Computed values

- 6H-SiC (P6_3mc), started as P63mc (form 2): PET-OMat-S (machine-learned potential) relative energy E_rel vs. the P63mc (form 1) polymorph -1.70 meV atom⁻¹
- Mg2C (Fm-3m): DFT (LDA) arithmetic mean of the Voigt and Reuss shear moduli 89.54 GPa, Young's modulus E in the Hill approximation 208.4 GPa, c11 301.9 GPa, c12 3.98 GPa, c44 62.87 GPa
- MgCaF4 (Cmmm): DFT (PBE) calculated E_g 6.67 eV
- Li2BiAsF12 (P-1), -0.8% biaxial strain in the (001) plane: DFT (PBE) strain energy per atom 0.203 meV atom⁻¹, average in-plane normal stress (+ tensile, − compressive) -0.282 GPa
- LuIn2Bi2As (P-6m2), at 0.5 GPa: DFT (LDA) average volume per atom 34.2 Å³ per atom
- LiCaAgAl (F-43m), at 7.5 GPa: DFT (PBEsol) lowest optical-branch frequency at the BZ center (negative for an imaginary mode) 150.0 cm^-1
- InBeN (P2_1/c): r2SCAN+D4 N(E) within ~0.4 eV of E_F 0.082 states/eV per atom
- NaVS2 (C2/m), +4.5% biaxial strain in the (001) plane, other dimensions held: DFT (PBE) (remark: doubtful) N(E) within ~0.4 eV of E_F 0.750 states/eV per atom
- Nb4CN3 (Amm2), P-6m2 order: BLYP (remark: doubtful: it includes the strain energy of another functional's geometry) total-energy difference E − E(ordered Cmm2) -0.879 meV atom⁻¹
- Ga2B2N3Sb (Pmm2): rev-vdW-DF2 (remark: doubtful) N(E) within ~0.2 eV of E_F 0.072 states/eV per atom
- Gd2PrTa2C6 (I4/mmm): PBE+U unit cell dimension a 4.050 angstrom, unit cell dimension c 21.52 angstrom
- Ge2Ga2S5 (P-3m1): rev-vdW-DF2 crystallographic density D_x 4.258 g/cm^3, mean nearest-neighbour (NN) spacing 2.524 angstrom, unit cell dimension a 3.659 angstrom, unit cell dimension c 14.97 angstrom, mean first-shell distance ⟨R⟩ for the S site 2.598 angstrom
- AgAuSn6Bi2 (P2): PET-OMat-S (machine-learned potential) (remark: without LO-TO splitting) highest optical phonon frequency at Γ 138 cm^-1
- LiAlH4 (I41/a), +2% uniaxial strain along [001]: HSE06@PBE calculated E_g 4.88 eV
- CoNiCu (I4mm): DFT (PBEsol) (remark: doubtful: it includes the strain energy of another functional's geometry) formation enthalpy 0.08 eV per atom
- KLiNb2Se4 (P-3m1): SevenNet-0 (machine-learned potential) bulk elastic modulus 64 GPa